Crystal; Space group; Case; experimental value; Functional; Remark; Static dielectric constant
triclinic LuZn2SbSO5; P1; -; -; r²SCAN; -; 17
rhombohedral MgCu2Te2; R-3m; -; -; PBEsol; doubtful; 17
monoclinic LiAg2NbSe3S; Cm; -; -; PBEsol; -; 6
orthorhombic RbMgCuSe2; Cmme; -; -; PBEsol; -; 10
tetragonal Cu4ZrS4; I-42m; +1.6% biaxial strain in the (110) plane; -; r²SCAN; -; 10
tetragonal scheelite BiVO4; I41/a; -; BiVO4 (monoclinic scheelite): static permittivity = 68 (ceramic, at microwave frequency); PBEsol; -; 52
orthorhombic MgSnPAs; I212121; -; -; PBEsol; doubtful; 13
tetragonal NaCdAsO4; I-4; -; -; r²SCAN; -; 6
tetragonal Cd2SnSiP4; I-4; -2.4% biaxial strain in the (110) plane; -; PBEsol; doubtful; 14
MgCd2S3; P3m1; -; -; PBEsol; -; 9
rhombohedral CdS (cadmium sulphide); R3m; -; CdS (P63mc): static permittivity = 9.53 (single crystal, SAW substrate); PBEsol; doubtful; 10
monoclinic Tl2SnCd2Te4; C2/m; -; -; PBEsol; doubtful; 48